Simulation summary

* Ti2Sn2S5Se3 (P3m1): rev-vdW-DF2 V/N 22 Å³ per atom
* Pt3SeS5 (R3, rhombohedral): r2SCAN+D3(BJ) V/N 19 Å³ per atom
* In4BP5 (I-4m2, tetragonal): MACE-MPA-0 (machine-learned potential) V/N 23 Å³ per atom
* TiNb2Pt4Al (R-3m): PET-OMat-S (machine-learned potential) V/N 16 Å³ per atom
* Sn3Si6C (Imm2), +1% biaxial strain in the (001) plane: r²SCAN V/N 22 Å³ per atom
* AlCr2 (P-3m1, trigonal), magnetic configuration: parallel: OFR2 V/N 12 Å³ per atom
* AlGaInSb3 (Pm, monoclinic): SevenNet-0 (machine-learned potential) V/N 28 Å³ per atom
* Sn4AuK3 (Pmmn, orthorhombic), under 3 GPa pressure: HSE V/N 32 Å³ per atom